Computed values

When SnZrBa2O6 [P4/mmm, #123] is calculated with MACE-MPA-0 (machine-learned potential), the elastic constant C44 is 77.30 GPa, the Poisson's ratio (Hill average) is 0.255, the longitudinal speed of sound in a polycrystal is 6.251 km/s, the transverse speed of sound in a polycrystal is 3.583 km/s and the elastic Debye temperature is 480.0 K.

We ran PBE on ZrSi5C3Ge3 [P3m1] and found that its volume is 17 Å³ per atom.

When ordered In0.5Ga0.5As [P3m1, #156] is calculated with PET-OMAD-S (machine-learned potential), the volume is 25 Å³ per atom.

We ran MACE-MPA-0 (machine-learned potential) on ZrSe [P63/mmc, #194] (same cell size and shape as ZrTe) (remark: without LO-TO splitting) and found that its highest zone-center phonon is 127 cm⁻¹.

When a sheet of TaS2 (+2% biaxial strain in its plane) is calculated with PBEsol+SOC, the work function is 6.0 eV.

We ran r2SCAN on Ta3WC4 [C2/m] (C2/m order with 46% unlike pairs) and found that its density of states within about 0.4 eV of the Fermi level is 0.250 states/eV per atom.

When L21 InAg2La is calculated with PBE, the density of states within about 0.2 eV of the Fermi level is 0.407 states/eV per atom and the mean Fermi velocity is 6.189 10⁵ m/s.

When ReMoS2Se2 [P3m1, #156] is calculated with LDA (VWN), the calculated band gap is 0.0 eV.

When a 2D sheet of ordered PbS0.5Se0.5 is calculated with LDA (remark: doubtful), the electron affinity is 3.3 eV.

When ordered AlSe0.75S0.25 [P3m1, #156] is calculated with PBE+D3 (remark: without LO-TO splitting), the highest zone-center phonon is 466 cm⁻¹.

We ran PBE+D3(BJ) on SnW3S5Se3 [P3m1, #156] ([11-20] axis strained uniaxially by -4.5%) and found that its mean transverse strain is 1.026 %.

When AlRu2W [Fm-3m, #225] is calculated with PBEsol, the density of states within about 0.2 eV of the Fermi level is 0.982 states/eV per atom and the mean Fermi velocity is 2.579 10⁵ m/s.